First-principles data

compound, space group, case, method, remark, result
hydrogen adatom on free-standing single-layer 1T-HfSe2, -, -, hybrid DFT (HSE06), "a shallow level, mostly set by the cell's size; depends on the cell's size; one charge is never the lowest in HSE06 (negative U); such values missed their lab check", transition level above valence band (+1/0) 1.11 eV; transition level below conduction band (+1/0) 0.26 eV; transition level relative to the vacuum level (+1/0) -5.03 eV
diamond cubic Si, Fd-3m, "S on Si's site next to interstitial O, charge +1, C1 symmetry, atom: the defect's O, with 2 Si as neighbours", DFT (r2SCAN), -, bond angle Si-O-Si 151 degrees
electron-impact ion-pair formation from gas-phase SiCl3(NiPr2) giving SiCl2(NiPr2)⁺ and Cl⁻, -, -, ωB97M-V//ωB97X-D3(BJ), not checked against measurements, thermochemical threshold energy at 0 K 7.55 eV
iron (Fe), Im-3m, "brittle cleavage along a (110) sheet of Cu solutes occupying Fe lattice sites, Cu areal density 4.55 nm⁻², i.e. 1 per 4 in-plane primitive cells, uncharged cell, interlayer spacing 1.97 Å at the cut", RPBE on rescaled PBEsol geometries, not checked against measurements, "change in the rigid work of separation per Cu atom (from the pure crystal's) -0.67 eV; peak traction (in rigid separation, estimated at PBEsol's peak opening) 26.7 GPa; relative change in the peak traction (from the pure crystal's, estimated at PBEsol's peak opening) -11.4 %"
amorphous SiO2 with 4.1 OH/nm², -, "reaction O-H* + PH2(tBu) → O-PH(tBu)* + H2 (PH2(tBu) = (tert-butyl)phosphine), simulation cell cross-section 1.45 nm²", r2SCAN+rVV10, one patch of a glass that a learned potential made; the slab has a lower form, Bader charge of the reacting O atom at the transition state -1.44 e; Bader charge of the reacting P atom at the transition state 1.40 e
"h-BN-like GaN with 16.7% Lu substitution on the cation sublattice, layers constrained to be planar", -, "0% biaxial strain relative to the wurtzite phase's (0001) plane, one Ga40Lu8N48 SQS cell", r2SCAN+rVV10, -, effective coordination number of Ga 3.1; mean bond length of Ga 1.859 Å; effective coordination number of Lu 4.2; mean bond length of Lu 2.133 Å; effective coordination number of N 2.9; mean bond length of N 1.878 Å
Ga-Zn-O in the amorphous phase (Ga:Zn at. ratio 2:1), -, "Zn atom (bonded to 4 O; 2.88 Å from the defect) at interstitial H (charge +1; as a hydroxyl; nearest metals Zn at 2.2 Å, Zn at 2.4 Å, Zn at 2.5 Å, Ga at 2.7 Å and Zn at 2.9 Å)", DFT (r2SCAN), "not checked against measurements; a learned potential made the glass; without the cell's charged background, about 0.2 eV higher per unit of positive charge; with the core hole its sign may differ", initial-state Zn 1s binding-energy shift (relative to its element's mean in the defect-free film) 0.04 eV; initial-state Zn 1s binding-energy shift (relative to the same atom without the defect) 0.29 eV
dihafnium silicide (Hf2Si), I4/mcm, antisite hafnium on the silicon sublattice, PBEsol + defect scattering theory, not checked against measurements, residual resistivity in the dilute limit (averaged over directions) 80.7 μΩ cm per at.%
displacement of 2 H2O from [Mn(H2O)6]²⁺(aq) by C2H6O7P2²⁻(aq) to form [Mn(C2H6O7P2)(H2O)4](aq), -, "ligand, in any protonation state: 1-hydroxyethane-1,1-diphosphonate", ωB97M-V/SMD//B3LYP-D4 with 12 explicit outer waters, this method missed its lab check; the method's mean absolute error on like measurements is 1.8 log units, log10 of the binding constant at 25 °C 5.7; standard Gibbs energy of reaction at 25 °C -32.3 kJ/mol
reaction Mo((CH3)3CNH)((CH3)3CN)(NH2)* → Mo((CH3)3CN)(NH2)* + (CH3)3CNH* on Mo/N-terminated β-Mo2N(001), -, -, harmonic transition-state theory on rev-vdW-DF2, this method missed its lab check on barriers; the program warned about an electronic state, "log10 of the forward rate constant in s⁻¹ (200 °C) 7.1; log10 of the forward rate constant in s⁻¹ (300 °C) 8.2; log10 of the forward rate constant in s⁻¹ (400 °C) 9.0; log10 of the backward rate constant in s⁻¹ (300 °C, per site at unit coverages) 6.6"
gas-phase dissociative electron attachment e⁻ + SiEtCl3 → SiCl3⁻ + C2H5, -, -, ωB97M-V//ωB97X-D3(BJ), not checked against measurements, thermochemical threshold energy at 0 K 0.90 eV
B–O bond cleavage in the borosilicate glass cluster model [B(OH)F2-OSiH3]⁻ by OH⁻ in aqueous solution, -, "reactants plus 3 explicit H2O, etchant conc. 1 M, dissociative mechanism", DLPNO-CCSD(T)/CBS//B3LYP-D4 plus ωB97M-V/SMD solvation, this method missed its lab check; the change with temperature is unreliable; continuum solvation is poor at so high a charge, "log10 of the Eyring rate per bond in s⁻¹ (80 °C, 1 mol/L of etchant) -2.8"
gaseous WCl(OH), -, name: chloro(hydroxo)tungsten, binary-encounter-Bethe (BEB) theory on Hartree-Fock orbitals with an ωB97M-V threshold, not checked against measurements; Hartree-Fock's electronic state may differ from DFT's; a ground state's spin is unsure, total electron-impact ionization cross section at 50 eV 9.47 Å²; total electron-impact ionization cross section at 70 eV 9.88 Å²; total electron-impact ionization cross section at 100 eV 9.56 Å²; total electron-impact ionization cross section at 200 eV 7.60 Å²; total electron-impact ionization cross section at 500 eV 4.49 Å²; total electron-impact ionization cross section at 1000 eV 2.73 Å²
polar orthorhombic (Pca21) ZrO2 with Y on 6.25% of the cation sites and Nb on 6.25% of the cation sites, -, "(001) film at -2% biaxial strain, one quasi-random Zr28Y2Nb2O64 cell, uniform polarization reversal with oxygen crossing the cation planes, through Pbcm", r2SCAN+rVV10, -, mean travel of the anions relative to the cations 0.684 Å; effective charge of an anion over its travel -1.95 e
hydroxylated α-Al2O3(0001) surface with 15.3 bridging OH groups per nm², -, "Cl atom (in ClH2Si; bonded to Si; accepting an H bond from O) of the adsorbed product of the step O-H* + SiH2Cl2 → O-SiH2Cl* + HCl, surface concentration Γ = 0.73 nm⁻²", r2SCAN on r2SCAN+rVV10 geometries, the product may have lower forms, "Bader charge of Cl (ground state) -0.78 e; Bader charge of Cl (with the core hole, counting its charge) 0.02 e; adsorbate's gain of Bader electrons with the core hole (which overstates the charge transfer) 0.14"
interstitial W inside the layer of free-standing Janus 2H-WSSe monolayer, -, -, r2SCAN+rVV10, the same atoms are lower as another defect; such values missed their lab check, transition level above valence band (+1/0) 0.01 eV; transition level below conduction band (+1/0) 1.84 eV; transition level relative to the vacuum level (+1/0) -5.65 eV